DFT results

formula, space group, functional, result
HfNb4Mn5, P4/mmm, r2SCAN meta-GGA, ε_2^inter(3 eV) 28; ε_2^inter(5 eV) 14
antifluorite diberyllium boride, -, r2SCAN meta-GGA, ε_2^inter(3 eV) 0.10; ε_2^inter(5 eV) 0.07
CuSnSbS4, Imma, r2SCAN meta-GGA, ε_2^inter(3 eV) 13; ε_2^inter(5 eV) 11
MgNi12B5, Immm, r2SCAN meta-GGA, ε_2^inter(0.5 eV) 113; ε_2^inter(0.75 eV) 80; ε_2^inter(1 eV) 46; ε_2^inter(1.25 eV) 36; ε_2^inter(1.5 eV) 30; ε_2^inter(2 eV) 20
Rh3Al4, R-3m, r2SCAN meta-GGA, ε_2^inter(0.5 eV) 45; ε_2^inter(0.75 eV) 39; ε_2^inter(1 eV) 24; ε_2^inter(1.25 eV) 14; ε_2^inter(1.5 eV) 12; ε_2^inter(2 eV) 17
Ba2Pt5Si, I4mm, r2SCAN meta-GGA, ε_2^inter(0.5 eV) 21; ε_2^inter(0.75 eV) 20; ε_2^inter(1 eV) 18; ε_2^inter(1.25 eV) 11; ε_2^inter(1.5 eV) 16; ε_2^inter(2 eV) 18
TiMnPtGa, F-43m, r2SCAN meta-GGA, ε_2^inter(0.5 eV) 28; ε_2^inter(0.75 eV) 24; ε_2^inter(1 eV) 29; ε_2^inter(1.25 eV) 24; ε_2^inter(1.5 eV) 25; ε_2^inter(2 eV) 26
La2YCo2B2N3, I4/mmm, r2SCAN meta-GGA, ε_2^inter(3 eV) 8.8; ε_2^inter(5 eV) 5.8
B2 LaHg, -, r2SCAN meta-GGA, ε_2^inter(3 eV) 7.1; ε_2^inter(5 eV) 5.9
Sr2ScPt4Al3, P-4m2, r2SCAN meta-GGA, ε_2^inter(0.5 eV) 78; ε_2^inter(0.75 eV) 49; ε_2^inter(1 eV) 28; ε_2^inter(1.25 eV) 23; ε_2^inter(1.5 eV) 22; ε_2^inter(2 eV) 12
BaLaS2, R-3m, r2SCAN+rVV10, ε_2^inter(0.5 eV) 3.7; ε_2^inter(0.75 eV) 1.8; ε_2^inter(1 eV) 0.81; ε_2^inter(1.25 eV) 0.45; ε_2^inter(1.5 eV) 0.54; ε_2^inter(2 eV) 1.8
Sc4Mg3Cu, P4/mmm, r2SCAN meta-GGA, ε_2^inter(3 eV) 7.4; ε_2^inter(5 eV) 8.0
Sr2CoHfO6, P4/mmm, r2SCAN+U, ε_2^inter(3 eV) 2.0; ε_2^inter(5 eV) 1.3
MgScSe2, P-3m1, r2SCAN meta-GGA, ε_2^inter(3 eV) 0.69; ε_2^inter(5 eV) 8.8
HfTi2Pd2, I4/mmm, r2SCAN meta-GGA, ε_2^inter(0.5 eV) 87; ε_2^inter(0.75 eV) 60; ε_2^inter(1 eV) 42; ε_2^inter(1.25 eV) 32; ε_2^inter(1.5 eV) 32; ε_2^inter(2 eV) 24
BaCaCu2, Amm2, r2SCAN meta-GGA, ε_2^inter(0.5 eV) 55; ε_2^inter(0.75 eV) 43; ε_2^inter(1 eV) 24; ε_2^inter(1.25 eV) 15; ε_2^inter(1.5 eV) 18; ε_2^inter(2 eV) 9.7
Hf4Ga3Al, Pmm2, r2SCAN meta-GGA, ε_2^inter(0.5 eV) 26; ε_2^inter(0.75 eV) 27; ε_2^inter(1 eV) 25; ε_2^inter(1.25 eV) 22; ε_2^inter(1.5 eV) 18; ε_2^inter(2 eV) 13
Fe2CoAl, F-43m, r2SCAN meta-GGA, ε_2^inter(0.5 eV) 21; ε_2^inter(0.75 eV) 9.4; ε_2^inter(1 eV) 4.9; ε_2^inter(1.25 eV) 7.4; ε_2^inter(1.5 eV) 26; ε_2^inter(2 eV) 20
Ta2Nb5Pd2, P-1, r2SCAN meta-GGA, ε_2^inter(0.5 eV) 147; ε_2^inter(0.75 eV) 92; ε_2^inter(1 eV) 62; ε_2^inter(1.25 eV) 47; ε_2^inter(1.5 eV) 37; ε_2^inter(2 eV) 25
La2MgIn5, I4/mmm, r2SCAN meta-GGA, ε_2^inter(0.5 eV) 31; ε_2^inter(0.75 eV) 26; ε_2^inter(1 eV) 42; ε_2^inter(1.25 eV) 62; ε_2^inter(1.5 eV) 45; ε_2^inter(2 eV) 21
BaAgZn, P-6m2, r2SCAN meta-GGA, ε_2^inter(3 eV) 3.1; ε_2^inter(5 eV) 3.5
LaNi2SnGe, P4/nmm, r2SCAN meta-GGA, ε_2^inter(0.5 eV) 60; ε_2^inter(0.75 eV) 36; ε_2^inter(1 eV) 23; ε_2^inter(1.25 eV) 18; ε_2^inter(1.5 eV) 15; ε_2^inter(2 eV) 14
Ir2CuB2, I4/mmm, r2SCAN meta-GGA, ε_2^inter(3 eV) 18; ε_2^inter(5 eV) 9.5
Mg4Rh3Ag, R-3m, r2SCAN meta-GGA, ε_2^inter(3 eV) 8.1; ε_2^inter(5 eV) 3.7
CoSe5, P2/m, r2SCAN meta-GGA, ε_2^inter(0.5 eV) 31; ε_2^inter(0.75 eV) 14; ε_2^inter(1 eV) 12; ε_2^inter(1.25 eV) 15; ε_2^inter(1.5 eV) 25; ε_2^inter(2 eV) 22
Ba2GaSn6, Fm-3m, r2SCAN meta-GGA, ε_2^inter(0.5 eV) 44; ε_2^inter(0.75 eV) 58; ε_2^inter(1 eV) 69; ε_2^inter(1.25 eV) 44; ε_2^inter(1.5 eV) 28; ε_2^inter(2 eV) 29
Sc4GeBiSe2, P2/m, r2SCAN meta-GGA, ε_2^inter(0.5 eV) 2.1; ε_2^inter(0.75 eV) 4.6; ε_2^inter(1 eV) 8.1; ε_2^inter(1.25 eV) 11; ε_2^inter(1.5 eV) 13; ε_2^inter(2 eV) 14
Ag2Ga5Al5, C2/m, r2SCAN meta-GGA, ε_2^inter(0.5 eV) 188; ε_2^inter(0.75 eV) 137; ε_2^inter(1 eV) 95; ε_2^inter(1.25 eV) 66; ε_2^inter(1.5 eV) 43; ε_2^inter(2 eV) 24
Zr3Cu, Cmcm, r2SCAN meta-GGA, ε_2^inter(3 eV) 14; ε_2^inter(5 eV) 9.2
Hf4MnZn3, P4/mmm, r2SCAN meta-GGA, ε_2^inter(0.5 eV) 41; ε_2^inter(0.75 eV) 25; ε_2^inter(1 eV) 21; ε_2^inter(1.25 eV) 24; ε_2^inter(1.5 eV) 20; ε_2^inter(2 eV) 27
YZr2Ga2, P4/mbm, r2SCAN meta-GGA, ε_2^inter(3 eV) 11; ε_2^inter(5 eV) 7.7
Y3RuAu2, P4/mmm, r2SCAN meta-GGA, ε_2^inter(0.5 eV) 47; ε_2^inter(0.75 eV) 36; ε_2^inter(1 eV) 29; ε_2^inter(1.25 eV) 19; ε_2^inter(1.5 eV) 15; ε_2^inter(2 eV) 12